Computed values

tetragonal In₅Ni (P4/mmm) by DFT-PBEsol -> volume 22.0 Å³/atom